1. tetragonal LaPd2Al2 (P4/nmm, tetragonal): phonons alone in r2SCAN, at 300 K mean free path of electrons at 300 K in r2SCAN 2.9 nm
2. orthorhombic TiTaSi (Fddd, orthorhombic): phonons alone in r2SCAN, at 300 K mean free path of electrons at 300 K in r2SCAN 3.9 nm
3. Ho3Cu6Sn5 (Immm): phonons alone in r2SCAN, at 300 K mean free path of electrons at 300 K in r2SCAN 9.6 nm
4. orthorhombic YTaN2 (Pnma, orthorhombic): phonons alone in r2SCAN, at 300 K mean free path of electrons at 300 K in r2SCAN 12.4 nm
5. orthorhombic HoPt4 (Cmmm, orthorhombic): phonons alone in r2SCAN, at 300 K mean free path of electrons at 300 K in r2SCAN 7.9 nm
6. 312 MAX phase Ti3GeC2: phonons alone in r2SCAN, at 300 K mean free path of electrons at 300 K in r2SCAN 9.9 nm
7. rhombohedral Hf2Nb2C3 (R-3m, rhombohedral): phonons alone in r2SCAN, at 300 K mean free path of electrons at 300 K in r2SCAN 10.1 nm
8. orthorhombic LiSc3S4 (Cmmm, orthorhombic): phonons alone in r2SCAN, at 300 K mean free path of electrons at 300 K in r2SCAN 5.4 nm